| Compound | Symmetry | Method | Bulk modulus K [GPa] |
|---|---|---|---|
| Ba6IrO2 | C2/m | PBEsol | 12 |
| RuNi8 | I4/mmm | MACE-MPA-0 (machine-learned potential) | 215 |